In3SbS6 in P2_1/m, #11, electron carriers by r2SCAN + spin-orbit coupling → S at carrier concentration 1e+18 cm⁻³ and T = 600 K -649 μV/K, S at carrier concentration 1e+19 cm⁻³ and T = 600 K -451 μV/K, S at carrier concentration 1e+20 cm⁻³ and T = 600 K -257 μV/K, S at carrier concentration 1e+21 cm⁻³ and T = 600 K -98 μV/K
Cs3NpO4(OH)2·3H2O in C2/c, #15 by HSE06 → high-frequency dielectric constant ε∞ 2.63, refractive index (RI) 1.62, n_max − n_min 0.074, below-gap reflectance 0.056, αel 24.4 Å³ per formula unit
Sr2AlGeP in P2_1/m, #11 by HSE06 → high-frequency dielectric constant ε∞ 11.2, refractive index (RI) 3.35, n_max − n_min 0.733, below-gap reflectance 0.292, αel 26.2 Å³ per formula unit
YbIrIn5 in P4/mmm, #123 by r²SCAN → ωp 4.3 eV, root-mean-square Fermi velocity 0.65 ×10⁶ m/s, spin-summed Fermi-level DOS 0.38 per eV per atom, λep 0.25, transport electron-phonon coupling constant 0.25, median phonon energy weighted by α_tr²F(ω)/ω 9.8 meV
Sr3In2F12 in P4/mbm, #127 by r²SCAN (remark: without LO-TO splitting) → highest Γ-point phonon frequency 489 cm^-1
SrPdTeO6 in P312, #149 by r²SCAN → high-frequency dielectric constant ε∞ 4.46, lattice contribution to the static dielectric constant 5.09, refractive index (RI) 2.11, n_max − n_min 0.488, below-gap reflectance 0.128, αel 16.2 Å³ per formula unit
SrC2O4·H2O in P-1, #2, electron carriers by r2SCAN + spin-orbit coupling → S at carrier concentration 1e+18 cm⁻³ and T = 300 K -684 μV/K, S at carrier concentration 1e+19 cm⁻³ and T = 300 K -486 μV/K, S at carrier concentration 1e+20 cm⁻³ and T = 300 K -290 μV/K, S at carrier concentration 1e+21 cm⁻³ and T = 300 K -112 μV/K
La3WO6(BO3) in P6_3, #173 by r²SCAN → high-frequency dielectric constant ε∞ 4.21, lattice contribution to the static dielectric constant 14.3, refractive index (RI) 2.05, n_max − n_min 0.023, below-gap reflectance 0.119, αel 23.4 Å³ per formula unit
K2Mn3S4 in P2/c, at 300 K by r²SCAN → median MFP of heat-carrying phonons 11 nm, median vg of heat-carrying phonons 2.2 km s⁻¹, median heat-carrier lifetime 4.4 ps
(H3O)2ZrF6 in C2/c, electrons by r2SCAN + spin-orbit coupling (remark: The electrons are so heavy that they may hop rather than move in bands, which the calculation assumes) → peak relaxation-time-normalized power factor at 300 K 3.7 ×10¹⁰ W/(m K² s), peak relaxation-time-normalized power factor at 600 K 3.8 ×10¹⁰ W/(m K² s), peak relaxation-time-normalized power factor at 900 K 3.2 ×10¹⁰ W/(m K² s)
SrBi2O4 in R-3m, #166, electron carriers by r2SCAN + spin-orbit coupling → S at carrier concentration 1e+18 cm⁻³ and T = 900 K -792 μV/K, S at carrier concentration 1e+19 cm⁻³ and T = 900 K -594 μV/K, S at carrier concentration 1e+20 cm⁻³ and T = 900 K -395 μV/K, S at carrier concentration 1e+21 cm⁻³ and T = 900 K -195 μV/K
Ca3BiAs in Pmmn by r2SCAN + spin-orbit coupling (remark: The undoped crystal's own electrons and holes change the coefficient by 10 μV/K or more up to 10¹⁹ per cm³ at 900 K, and the second set's often at heavier doping and lower temperature too. Those values, of which some even have their sign reversed, hang on the gap, and on giving electrons and holes the same relaxation time. r2SCAN usually makes a gap too narrow. HSE06 gives these bands a gap of 0.90 eV) → intrinsic Seebeck coefficient at 600 K with DOS scattering -78 μV/K, intrinsic Seebeck coefficient at 900 K with DOS scattering -27 μV/K